Simulation summary

When Pd5AuGe (P4/mmm) is calculated with r2SCAN, the 450 nm reflectance is 51 %, the 550 nm reflectance is 55 %, the 633 nm reflectance is 61 % and the 650 nm reflectance is 62 %.
When FeO₆OsRa (P312) is calculated with r²SCAN+U, the me* is 1.90 m_e.
When Ac₃K₃NpO₈ (R-3m) is calculated with r2SCAN, the enthalpy of formation is -2.92 eV per atom.
We ran r2SCAN on Ge₃Mn₂Ti₃ (P6₃/mcm) and found that its volume is 15.2 A^3/atom.
When As₃Ru₂ (C2/m) is calculated with r2SCAN, the occupation n_4d per Ru atom is 7.4, the barycentre of the filled part of the Ru 4d band referenced to the Fermi energy is -2.80 eV, the occupation n_4s per As atom is 1.6, the barycentre of the filled part of the As 4s band referenced to the Fermi energy is -11.58 eV, the occupation n_4p per As atom is 3.3 and the barycentre of the filled part of the As 4p band referenced to the Fermi energy is -4.07 eV.
We ran r2SCAN on half-Heusler AsHfRh and found that its r2SCAN band gap before spin-orbit correction is 0.70 eV.
When Al₂Au₅Zn (C2/c) is calculated with r2SCAN, the occupation n_5d per Au atom is 9.7, the barycentre of the filled part of the Au 5d band referenced to the Fermi energy is -5.12 eV, the occupation n_3d per Zn atom is 10, the barycentre of the filled part of the Zn 3d band referenced to the Fermi energy is -7.75 eV, the occupation n_3p per Al atom is 2.5 and the barycentre of the filled part of the Al 3p band referenced to the Fermi energy is -4.27 eV.
When Cs₃Np₃Se₈Sn (R-3m) is calculated with r²SCAN+rVV10, the enthalpy of formation is -1.52 eV per atom.
When CaP₂Si (I-42d) is calculated with r2SCAN, the pressure coefficient of the band gap dE_g/dP is -48.5 meV/GPa, the calculated derivative of the band gap with respect to ln V is 2.47 eV, the calculated dE_g^dir/d ln V is 5.64 eV and the bulk modulus is 50.9 GPa.
We ran r2SCAN on B₄MgMn (Cmmm) and found that its magnitude of e²qQ/h at the Mn site is 35.1 MHz and its highest ν_NQR(Mn) is 10.4 MHz.
We ran r²SCAN+rVV10 on La₄NSbSn (Cmcm) and found that its product of resistivity and electron mean free path along the least favourable axis is 80.9 ×10⁻¹⁶ Ω m² and its spin polarization of the current is 18 %.
When MgNiPdSn (F-43m) is calculated with r2SCAN, the 450 nm reflectance is 52 %, the 550 nm reflectance is 37 %, the 633 nm reflectance is 33 % and the 650 nm reflectance is 35 %.
We ran HSE06 on AlH₆LiMn (P2₁/c) and found that its calculated minimum direct band gap is 2.72 eV.
We ran r2SCAN on LaMgScZn (P4mm) and found that its magnitude of e²qQ/h at the Sc site is 11.9 MHz, its highest ν_NQR(Sc) is 2.55 MHz, its Vzz(Mg) is -0.31 ×10²¹ V/m², its EFG asymmetry (Mg) is 0.00, its magnitude of e²qQ/h at the Mg site is 1.48 MHz and its highest ν_NQR(Mg) is 0.445 MHz.
We ran r2SCAN on AlPd₂Pt₅ (I4/mmm) and found that its enthalpy of formation is -0.40 eV per atom.
We ran r2SCAN on C₅NbTa₂Ti₂ (R3m) and found that its colour parameter L* is 66, its colour parameter a* is 4, its b* is -3 and its CIELAB chroma is 5.
When InLa₂O₆Y (P2₁/c) is calculated with r2SCAN, the elastic tensor component C46 is 4.4 GPa.
When VRuB (P-62m) is calculated with r2SCAN, the enthalpy of formation is -0.52 eV per atom.
We ran r2SCAN on NiSiZr₂ (Amm2) and found that its volume is 17.4 A^3/atom.
We ran r²SCAN+U on Rb2Y2NpO6 (C2/m) and found that its average QTAIM charge of Rb is 0.84 e, its average QTAIM charge of Y is 2.18 e, its average QTAIM charge of Np is 2.42 e and its average QTAIM charge of O is -1.41 e.
When EuFe4P12 (Im-3) is calculated with r2SCAN (remark: metallic, and in good metals electrons carry most of the heat), the bulk modulus divided by modulus of rigidity is 1.19, the longitudinal acoustic velocity is 7.96 km s⁻¹, the transverse speed of sound is 5.01 km s⁻¹, the vm is 5.51 km s⁻¹, the θ_Debye is 682 K and the κ_min is 1.7 W m-1 K-1.
We ran r²SCAN+rVV10 shifted to the HSE06 gap on C₇H₆ClN₃ (P2₁/c) and found that its E_onset (direct absorption, α = 1/μm) is 4.26 eV, its calculated energy difference ΔE (absorption onset minus band gap) is 0.42 eV, its E_onset (direct absorption, α = 10/μm) is 4.34 eV, its direct absorption coefficient at 589 nm is 0.00 per μm and its maximum theoretical PV efficiency for a 0.5-micrometer-thick absorber (direct absorption only) is 0.0 %.
When BaCu₂Ge₂ (I4/mmm) is calculated with r2SCAN, the colour parameter L* is 75, the colour parameter a* is -1, the b* is 0.00 and the CIELAB chroma is 1.
We ran r²SCAN shifted to the HSE06 gap on FO₃PmSe (P2₁/m) and found that its long-wavelength refractive index is 1.69, its ion-clamped dielectric constant is 2.85, its n at 589 nm is 1.71, its long-wavelength Δn is 0.173, its 589 nm birefringence is 0.186 and its Vd is 43.